According to DFT (PBEsol), trigonal MgLaNi2Sb2 in P-3m1, No. 164 (keeping the MgLaNi2As2 lattice) has a density of states within about 0.2 eV of the Fermi level of 0.461 states/eV per atom.
According to optB88-vdW, trigonal Ti3Br2Cl4 in P3m1, No. 156 has a calculated band gap of 0.37 eV.